r²SCAN+rVV10 shifted to the HSE06 gap gives orthorhombic O2ZrF5 [Cmmm, #65] a long-wavelength refractive index of 2.18, an ε∞ of 4.73, a Δn(λ → ∞) of 1.181, a double refraction for 589 nm light of 0.232, an E_onset (direct absorption, α = 1/μm) of 1.21 eV and a computed absorption onset energy minus bandgap of 0.11 eV.
r²SCAN predicts that Heusler InAu2Ho has a modulus of rigidity (G) of 24.3 GPa, a Young's modulus E of 67.8 GPa, a Poisson's ratio (μ) of 0.39, a mass density of 13.5 g/cm³, a bulk modulus of 106 GPa and a Ranganathan–Ostoja-Starzewski anisotropy index of 1.6.
r²SCAN+rVV10 gives orthorhombic InNaP2S6 [Fdd2, #43] a principal EFG component Vzz at the Na site of -0.25 ×10²¹ V/m², an EFG asymmetry parameter η at the Na site of 0.70, a magnitude of the Na quadrupole coupling constant of 0.626 MHz, a maximum sodium nuclear quadrupole resonance (NQR) frequency of 0.337 MHz, a principal EFG component Vzz at the In site of -1.11 ×10²¹ V/m² and an EFG asymmetry parameter η at the In site of 0.63.
r²SCAN predicts that HfNbSn [I4/mmm] has an average interband ε₂ between 800 and 2500 nm of 35.
r²SCAN predicts that monoclinic Al3Sc2Ge2 [C2/m, #12] has a closest Ge–Ge contact distance of 2.48 Å, a NN Al–Ge separation of 2.59 Å and a NN Sc–Ge separation of 2.74 Å.
r²SCAN+U gives Ni3TeO6 [R-3] an avg. Bader charge (Ni) of 1.37 e, an avg. Bader charge (Te) of 3.41 e and an avg. Bader charge (O) of -1.25 e.
r²SCAN+rVV10 predicts that BaTa2Se6 [P-31m] has an electron density-of-states effective mass of 5.9 m_e, a conduction band effective density of states Nc at room temperature of 3.6e+20 per cm³, an energy separation to the next conduction band of 0.11 eV, an effective mass of a hole (m*h) of 0.67 m_e, a mdh* of 2.2 m_e and a NV (300 K) of 8.4e+19 per cm³.
r²SCAN predicts that monoclinic NbTa2TiC4 [P2/m, #10] has a reflectivity at 450 nm of 31 %, a reflectivity at 550 nm of 35 %, a reflectivity at 633 nm of 45 % and a reflectivity at 650 nm of 47 %.
r²SCAN+SOC predicts that hexagonal AgNa5P2 [P6_3/mmc, #194] has a r2SCAN band gap with spin-orbit coupling of 0.93 eV.
r²SCAN+rVV10 predicts that monoclinic FeMnSb6 [C2/m, #12] has a Mn local moment of 3.42 μB and a Fe local moment of -0.31 μB.
r²SCAN gives monoclinic Sn3MgBa3 [C2/m, #12] a Ba 5p orbital occupancy per atom of 6.0, a centre of gravity of the occupied Ba 5p states with respect to the Fermi energy of -14.37 eV, a Sn 5s orbital occupancy per atom of 1.7, a centre of gravity of the occupied Sn 5s states with respect to the Fermi energy of -7.25 eV, a Sn 5p orbital occupancy per atom of 3.8 and a centre of gravity of the occupied Sn 5p states with respect to the Fermi energy of -1.89 eV.
r²SCAN predicts that tin-119 Mössbauer spectra of tetragonal SnAu3Pd4 [I4/mmm, #139] has a Sn isomer shift relative to CaSnO3 or SnO2 of 1.59 mm/s, an electric quadrupole splitting at the tin nucleus of 0.57 mm/s, a principal EFG component Vzz at the Sn site of -6.85 ×10²¹ V/m² and an EFG asymmetry parameter η at the Sn site of 0.00.
r²SCAN predicts that tetragonal RhNiV2 [P4/mmm, #123] has a volume-normalized absorption cross section of a small nanosphere in water (400–700 nm) of 9.3 μm²/μm³ and a volume-normalized absorption cross section of a small nanosphere in water (700–1350 nm) of 3.3 μm²/μm³.
r²SCAN+U+rVV10 gives monoclinic MnZn2Br8 [C2/m, #12] a m*h,b of 0.97 m_e, a hole effective mass at 9 degrees from the direction perpendicular to the ab plane of 1.7 m_e and a hole band mass in a direction inclined at 9° to [100] of 4.4 m_e.
r²SCAN+U predicts that trigonal CrAlCu2O4 [P-3m1, #164] has a me* (∥ ab) of 2.2 m_e and an electron m* (∥ c) of 0.95 m_e.
r²SCAN predicts that tetragonal RuFeCaGe2 [I-4m2, #119] has a Ge 4p orbital occupancy per atom of 3.2 and a centre of gravity of the occupied Ge 4p states with respect to the Fermi energy of -3.41 eV.